Simulation summary

We ran HSE06 on Zn on Ga's site next to a vacancy of Ga in wurtzite GaN (P63mc) (net spin 2 μB at charge 0 and 3 μB at charge -1, in a metastable form at charge 0) (remark: the same atoms are lower as another defect; may be a broken-symmetry spin state; the spin is unsure) and found that its mass-weighted displacement ΔQ between the charge states (0/-1) is 1.77 amu^½ Å and its largest displacement of an atom between the charge states (0/-1) is 0.17 Å.

We ran HSE06 on V_Sn in rutile SnO2 (spin-polarized, total moment 2 μB at charge state -2 and 1 μB at charge state -3) (remark: one charge is never the lowest (negative U)) and found that its mass-weighted displacement ΔQ between the charge states (-2/-3) is 3.06 amu^½ Å and its largest displacement of an atom between the charge states (-2/-3) is 0.21 Å.

When H interstitial close to the Ge(001)/SiO2 interface (1.0 Å from interface 2 in a-SiO2, bonded to 1 O for q = +1 and to 1 Ge for q = -1) is calculated with HSE06 (remark: one site in one model; its rebonding leaves an atom further out short of a bond; its depth differs with its charge; this method missed its lab check; includes rebonding), the mass-weighted displacement ΔQ between the charge states (+1/-1) is 10.4 amu^½ Å.

When N on O's site in θ-Al2O3 (C2/m) (on the O site with 3 Al neighbours at a mean 1.79 Å, net spin 0 μB at charge +1 and 1 μB at charge 0) is calculated with r2SCAN, the mass-weighted displacement ΔQ between the charge states (+1/0) is 3.27 amu^½ Å and the largest displacement of an atom between the charge states (+1/0) is 0.50 Å.

When Ge on Si's site next to P on Si's site in beta-Si3N4 (P63/m) (net spin 1 μB at charge 0 and 0 μB at charge -1, in a metastable form at charge 0) is calculated with HSE06 (remark: one charge is never the lowest (negative U); it has rearranged away from the named sites), the mass-weighted displacement ΔQ between the charge states (0/-1) is 8.58 amu^½ Å and the largest displacement of an atom between the charge states (0/-1) is 1.40 Å.

We ran HISS on Sc_Y in cubic Y2O3 (Ia-3, No. 206) (Y site, CN = 6 (O), d_avg = 2.28 Å, M = 0 μB (q = 0), 1 μB (q = -1)) and found that its mass-weighted displacement ΔQ between the charge states (0/-1) is 2.83 amu^½ Å and its largest displacement of an atom between the charge states (0/-1) is 0.14 Å.

We ran HISS on Ir_Zr in monoclinic ZrO2 (P2_1/c, No. 14) (spin-polarized, total moment 3 μB at charge state +2 and 2 μB at charge state +1) (remark: the spin is unsure) and found that its mass-weighted displacement ΔQ between the charge states (+2/+1) is 1.69 amu^½ Å and its largest displacement of an atom between the charge states (+2/+1) is 0.16 Å.

We ran r2SCAN on As_Zn in ZnO (spin-polarized, total moment 1 μB at charge state +2 and 0 μB at charge state +1) (remark: one charge is never the lowest (negative U)) and found that its mass-weighted displacement ΔQ between the charge states (+2/+1) is 6.65 amu^½ Å and its largest displacement of an atom between the charge states (+2/+1) is 1.09 Å.